Q: What does r2SCAN give for a Ga atom (neighbours O at 1.86, 1.92, 1.95, 2.01 and 2.10 Å; nearest metal Ga at 3.01 Å; 4.83 Å from the defect) at an O vacancy holding one H (charge 0; as H on metal; the missing O was bonded to 1 In, 1 Ga and 2 Zn; nearest metals Zn at 1.7 Å, In at 2.1 Å, Ga at 2.3 Å, Zn at 2.4 Å and In at 3.4 Å) in amorphous InGaZnO4 (cooled at 270 K/ps) (remark: not checked against measurements; a learned potential made the glass; it may ionize in a larger cell; this method's Ga and In couplings were 30 to 70% too small in two measured radicals; the isotropic part lacks core polarization; this form is never the stable one in HSE06)?
A: The Fermi contact term of the ⁶⁹Ga nucleus is 96.1 MHz, the ⁶⁹Ga hyperfine tensor eigenvalue closest to zero is 94.3 MHz, the intermediate-magnitude principal value of the ⁶⁹Ga hyperfine tensor is 94.6 MHz and the largest-magnitude principal value of the ⁶⁹Ga hyperfine tensor is 99.4 MHz.

Q: What does HSE06 on r2SCAN geometries give for a Ga atom (neighbours O at 1.90, 2.01, 2.01, 2.05 and 2.18 Å; H at 1.73 Å; nearest metal Ga at 2.96 Å; 1.73 Å from the defect) at an O vacancy holding one H (charge 0; as H on metal; the missing O was bonded to 3 Ga; nearest metals Ga at 2.2 Å, Ga at 2.4 Å, Ga at 2.6 Å, Ga at 3.1 Å and Ga at 3.3 Å) in Ga2O3 in the amorphous phase (remark: not checked against measurements; a learned potential made the glass; this method's Ga and In couplings were 30 to 70% too small in two measured radicals; the isotropic part lacks core polarization; this form is never the stable one in HSE06)?
A: The Fermi contact term of the ⁶⁹Ga nucleus is 37.5 MHz, the ⁶⁹Ga hyperfine tensor eigenvalue closest to zero is 35.3 MHz, the intermediate-magnitude principal value of the ⁶⁹Ga hyperfine tensor is 35.5 MHz and the largest-magnitude principal value of the ⁶⁹Ga hyperfine tensor is 41.6 MHz.